{"compound": "CoFe6Ge", "space_group": "P4/mmm", "system": "neutral antisite germanium on the cobalt sublattice (GeCo), 32-atom cell", "method": "PBEsol+DMFT", "largest persistent d-electron local moment in the paramagnet [μ_B]": 2.232, "largest instantaneous d-shell magnetic moment [μ_B]": 2.531}
{"compound": "Ca2O6SbSc", "space_group": "Fm-3m", "method": "r2SCAN meta-GGA", "E_form [eV atom⁻¹]": -2.9}
{"compound": "Mg2Pt3Sc2", "space_group": "R-3m", "system": "(11-20) face, 9.1 Å film", "method": "DFT (PBEsol)", "electronic density of states near the Fermi level (within about 0.2 eV) [states/eV per atom]": 0.539}
{"compound": "Ba2CuZn", "space_group": "R3m", "system": "(11-20) surface, 8.9 Å film", "method": "r2SCAN meta-GGA", "electronic density of states near the Fermi level (within about 0.2 eV) [states/eV per atom]": 0.944}
{"compound": "ZrPd14Sn", "space_group": "P4/mmm", "system": "neutral Pd vacancy (site 3 of 5), 32-atom cell, from the pure elements", "method": "HSE06 hybrid DFT", "remark": "doubtful: it includes the strain energy of another functional's geometry", "defect formation enthalpy ΔHf [eV]": 1.6}
{"compound": "Bi2Ti", "system": "(101)-oriented film, about 9 Å thick, with Sb for the outermost Bi", "method": "DFT (PBEsol)", "calculated VBM–CBM gap [eV]": 0.0}
{"compound": "CaInLaZn", "space_group": "F-43m", "system": "(110) face, 8.0 Å film", "method": "r2SCAN meta-GGA", "surface energy γ [J/m2]": 0.8}
{"compound": "CaF6Ti", "space_group": "Fm-3m", "system": "(001) face, 12.3 Å film", "method": "GW (G0W0 from PBEsol)", "calculated lowest direct band-gap energy E_dir [eV]": 10.02}
{"compound": "NbPd2Pt5", "space_group": "I4/mmm", "system": "neutral antisite niobium on the palladium sublattice (NbPd), 32-atom cell, from the pure elements", "method": "HSE06 hybrid DFT", "remark": "doubtful: it includes the strain energy of another functional's geometry", "defect formation enthalpy ΔHf [eV]": -2.4}
{"compound": "CaY5Se6", "space_group": "C2/m", "system": "(010) surface, 12.1 Å film", "method": "DFT (PBEsol)", "electronic density of states near the Fermi level (within about 0.2 eV) [states/eV per atom]": 0.469}
{"compound": "Ir9Ta2Zr", "space_group": "P4/mmm", "system": "neutral vacant tantalum site (VTa), 24-atom cell", "method": "r2SCAN meta-GGA", "electronic density of states near the Fermi level (within about 0.4 eV) [states/eV per atom]": 0.698}
{"compound": "wurtzite SZn", "space_group": "P6_3mc", "system": "calcium-for-zinc substitution (CaZn), 1 in 18", "method": "DFT (PBEsol)", "ΔE_sub [eV]": -1.6}
{"compound": "Cu2Mg3Rh", "space_group": "P-3m1", "system": "(10-10) face, 7.6 Å film", "method": "r2SCAN meta-GGA", "work function φ [eV]": 3.8}
{"compound": "GdNiZn", "space_group": "P31m", "system": "silver-for-nickel substitution (AgNi) (9-fold site), 1 in 9", "method": "HSE06 hybrid DFT", "electronic density of states near the Fermi level (within about 0.4 eV) [states/eV per atom]": 0.528, "electron spin polarization in an energy window around EF [%]": 7.87, "net spin magnetization integrated over the cell [μ_B]": 66.94, "highest spin magnetic moment among all atomic sites [μ_B]": 7.182}
{"compound": "GaRhSe3", "system": "neutral vacant gallium site (VGa) in a sheet, 20-atom cell", "method": "r2SCAN meta-GGA", "vertical distance between the top and bottom atoms [angstrom]": 6.811, "average outward breathing displacement of the defect's nearest neighbours [angstrom]": -0.097, "maximum host-atom displacement [angstrom]": 0.514}
{"compound": "AlSiTe", "space_group": "R-3m", "system": "sheet, 1 layer", "method": "rVV10", "energy of cleavage [J/m2]": 0.3}
{"compound": "Si2Sn3", "space_group": "Imm2", "method": "DFT (PBEsol)", "remark": "doubtful: it relaxed to a cell whose proportions differ from the given one's by over 8%", "cell volume per atom [Å³ per atom]": 28}
{"compound": "As3Ga3In3P2Sb", "space_group": "P1", "method": "r2SCAN meta-GGA", "me* [mₑ]": 0.04}
{"compound": "ilmenite CdO3Sn", "system": "sulfur-for-oxygen substitution (SO), 1 in 24", "method": "BLYP", "remark": "doubtful: it includes the strain energy of another functional's geometry", "ΔE_sub [eV]": 2.6}
{"compound": "Al2BaPt2", "space_group": "I4/mmm", "system": "(101) face, 8.0 Å film", "method": "HSE06 hybrid DFT", "calculated VBM–CBM gap [eV]": 0.0}
{"compound": "Co2Pd6Ni", "space_group": "Fmmm", "system": "(010) surface, 11.1 Å film", "method": "DFT (PBEsol)", "work function φ [eV]": 5.0}
{"compound": "La2Ni4P3", "space_group": "I-4m2", "system": "(100) face, 7.9 Å film", "method": "r2SCAN+rVV10", "work function φ [eV]": 3.8}
{"compound": "Cs2NaInBr6", "space_group": "Fm-3m", "system": "neutral Br vacancy, 30-atom cell, from the pure elements", "method": "HSE06 hybrid DFT", "remark": "doubtful: it includes the strain energy of another functional's geometry", "defect formation enthalpy ΔHf [eV]": 2.6}
{"compound": "CaSb3", "space_group": "C2/m", "system": "neutral Ca-on-Sb antisite (3-fold site), 32-atom cell", "method": "r2SCAN meta-GGA", "average outward breathing displacement of the defect's nearest neighbours [angstrom]": -0.022, "maximum host-atom displacement [angstrom]": 0.774}
{"compound": "CsKAgSb", "space_group": "P21/m", "system": "neutral Sb vacancy, 32-atom cell", "method": "DFT-LDA", "remark": "doubtful", "net spin magnetization integrated over the cell [μ_B]": 0.241, "highest spin magnetic moment among all atomic sites [μ_B]": 0.008}
{"compound": "PPd2Te3", "space_group": "P-3m1", "method": "HSE12", "calculated VBM–CBM gap [eV]": 0.0}
{"compound": "GeHgSe", "space_group": "P3m1", "system": "(11-20) face, 5.9 Å film", "method": "WC", "ionization potential (IP) [eV]": 4.3}
{"compound": "ILi2O6Y", "space_group": "R-3", "method": "DFT (PBEsol)", "C33 [GPa]": 183.5, "C44 [GPa]": 76.20, "Hill-averaged Poisson ratio": 0.255, "longitudinal sound velocity vl (polycrystalline) [km s⁻¹]": 6.481, "isotropic aggregate VS [km s⁻¹]": 3.716, "elastic Debye temperature θD [K]": 543.7}
{"compound": "Al3GaIn2Sb6", "space_group": "Pm", "system": "neutral vacant antimony site (VSb) (site 5 of 6), 24-atom cell, from the pure elements", "method": "DFT (PBEsol)", "defect formation enthalpy ΔHf [eV]": 2.5}
{"compound": "SiW2", "space_group": "Fddd", "system": "(010) face, 6.3 Å film", "method": "HISS", "remark": "doubtful: it includes the strain energy of another functional's geometry", "surface energy γ [J/m2]": 3.0}
{"compound": "MoPdTa2", "space_group": "P4/mmm", "system": "tungsten-for-tantalum substitution (WTa), 1 in 16", "method": "r2SCAN meta-GGA", "cell length a [angstrom]": 3.251, "c-axis length [angstrom]": 6.253, "doped-site bond distance d_avg, averaged over the 14 nearest neighbours [angstrom]": 2.941, "relative change in volume per atom [%]": -0.377}
{"compound": "In7Pd8Ta", "space_group": "Cmmm", "system": "middle pair", "method": "HSE06 hybrid DFT", "remark": "doubtful: it includes the strain energy of another functional's geometry", "pair interaction energy (negative = attractive) [eV]": -0.286}